Simulation summary

interstitial hydrogen near the interface of hexagonal BN on single-layer WSe$_{2}$, 3.3 Å into the h-BN from interface 2, bonded to 1 N at charge +1, bonded to 2 B at charge -1; r2SCAN+rVV10 (remark: one site in one model; includes a wider rearrangement of the stack; not converged with the cell's size; the same calculation in HSE06 missed its lab check); effective correlation energy U (charge 0): -1.36 eV
vacant O site near the boundary between non-crystalline HfO$_{2}$ and non-crystalline Al$_{2}$O$_{3}$, interface 1, depth 5.5 Å into a-HfO$_{2}$, 3 hafnium neighbors; TASK (remark: one site in one model; not converged with the cell's size; a lower structure may be missing; the same calculation in HSE06 missed its lab check); effective correlation energy U (charge +1): -0.41 eV
interstitial O near the interface of SiO2 on the polar faces of 4H-SiC, 0.7 Å into the amorphous SiO2 from interface 1, the Si face, (0001), of 4H-SiC against SiO2, bonded to 1 C + 1 Si at charge +2, bonded to 1 Si at charge -2; TASK (remark: one site in one model; the same calculation in HSE06 missed its lab check); effective correlation energy U (charge +1): -0.10 eV; effective correlation energy U (charge 0): 3.11 eV; effective correlation energy U (charge -1): -0.22 eV
interstitial H near the interface of HfO2/SiO2 on Si(001) (model 2), 0.6 Å into the Si from interface 4, the lower (001) face of Si against SiO2, bonded to 1 O at charge +1, bonded to 1 Hf + 1 Si at charge -1; r2SCAN (remark: one site in one model; its depth differs with its charge; the same calculation in HSE06 missed its lab check); effective correlation energy U (charge 0): -1.41 eV
vacant Si site near the interface between a SiO$_{2}$ overlayer and Si$_{0.75}$Ge$_{0.25}$(001) constrained to the in-plane lattice of Si, 0.9 Å into Si$_{0.75}$Ge$_{0.25}$ from interface 1, local environment 2 O + 2 Si; TASK (remark: one site in one model; the defect moves or rebonds away from this site; includes a wider rearrangement of the stack; its rebonding leaves an atom further out short of a bond; not converged with the cell's size; the same calculation in HSE06 missed its lab check); effective correlation energy U (charge -1): 0.72 eV
oxygen vacancy near the interface between amorphous Al$_{2}$O$_{3}$ and SnO(001), interface 2, depth 1.5 Å into a-Al$_{2}$O$_{3}$, 3 aluminum neighbors; HISS (remark: one site in one model; a lower structure may be missing; the same calculation in HSE06 missed its lab check); effective correlation energy U (charge +1): -0.07 eV
a Ga vacancy near the interface of Al2SiO5 on GaN(0001), 0.8 Å into the GaN from interface 1, the Ga face, (0001), of GaN against Al2SiO5, at a site bonded to 3 N + 1 O; HSE06 (remark: one site in one model; the defect moves or rebonds away from this site; includes a wider rearrangement of the stack; not converged with the cell's size; a broken-symmetry spin state; this method missed its lab check); effective correlation energy U (charge +1): 0.18 eV
As-vacancy defect near the interface of pseudomorphically strained In$_{0.5}$Ga$_{0.5}$As on InP(001), 6.6 Å into In$_{0.5}$Ga$_{0.5}$As from interface 1, local environment 2 Ga + 2 In; HSE06 (remark: one site in one model; this method missed its lab check); effective correlation energy U (charge +2): -0.58 eV; effective correlation energy U (charge +1): 1.33 eV
interstitial H near the interface of amorphous Y2O3 on amorphous SiO2, 3.8 Å into the amorphous Y2O3 from interface 1, bonded to 1 O at charge +2, bonded to 3 Y at charge -1; HISS (remark: one site in one model; includes a wider rearrangement of the stack; the H stays a proton, with its electrons on the stack's own atoms; not converged with the cell's size; its depth differs with its charge; the same calculation in HSE06 missed its lab check); effective correlation energy U (charge 0): -1.89 eV
Fe_In defect near the interface between amorphous HfO$_{2}$ and the amorphous In$_{3}$GaZn$_{2}$O$_{8}$ beneath it, interface 2, depth 0.7 Å into a-In$_{3}$GaZn$_{2}$O$_{8}$, 6 oxygen neighbors; HISS (remark: one site in one model; includes a wider rearrangement of the stack); effective correlation energy U (charge 0): 1.74 eV
a-InGaZnO (In:Ga:Zn = 4:1:1) with one O atom replaced by N, site: O, original bonds: O–In 2.04 Å, O–In 2.09 Å, O–In 2.12 Å; HSE06 (relaxed in HSE06) (remark: a learned potential made the glass; not checked against measurements, and a related check on crystals missed; one site in one model); effective correlation energy U: 0.11 eV
N_O defect near the interface between amorphous Al$_{2}$O$_{3}$ and the amorphous InGa$_{3}$Zn$_{2}$O$_{8}$ beneath it, distance to interface 1 = 1.8 Å, in a-Al$_{2}$O$_{3}$, nearest neighbors 2 × Al, 1 × Ga; HSE06 (remark: one site in one model; includes a wider rearrangement of the stack; this method missed its lab check); effective correlation energy U (charge +1): 0.09 eV
interstitial H in the near-interface region of the Al$_{2}$O$_{3}$/As-terminated GaAs(001) system, 8.8 Å into the GaAs from interface 1, the upper As-terminated (001) face of GaAs against Al2O3, bonded to 1 As + 1 Ga at charge +1, bonded to 1 Ga at charge -1; r2SCAN (remark: one site in one model; the same calculation in HSE06 missed its lab check); effective correlation energy U (charge 0): -0.75 eV
Ge on Hf's site near the interface of monoclinic HfO2(001) on amorphous SiO2, 0.5 Å into the monoclinic HfO2 from interface 2, at a site bonded to 7 O; r2SCAN (remark: one site in one model; includes a wider rearrangement of the stack; involves a charge at which the stack's own anions bond to each other; the same calculation in HSE06 missed its lab check); effective correlation energy U (charge +1): -0.71 eV
O interstitial in amorphous In-Ga-O (In:Ga = 3:1), where, in charge state 0, a peroxide bond joins an O lying 2.04 Å from Ga and 2.14 Å from In to an O lying 2.16, 2.32 and 2.40 Å from three In atoms; r2SCAN (remark: a learned potential made the glass; not checked against measurements, and a related check on crystals missed; a single hole may be bound too weakly; one site in one model; includes a lasting rearrangement of the glass); effective correlation energy U: -0.57 eV
N_O defect near the interface between amorphous HfO$_{2}$ and the amorphous InGaZn$_{4}$O$_{7}$ beneath it, a-InGaZn$_{4}$O$_{7}$ side, 1.9 Å from interface 2, local coordination 1 Ga + 1 In + 2 Zn; HSE06 (remark: one site in one model; a nearby site is lower; a lower state of another sort isn't counted; includes a wider rearrangement of the stack; not converged with the cell's size; this method missed its lab check); effective correlation energy U (charge +4): -0.31 eV; effective correlation energy U (charge +3): 1.32 eV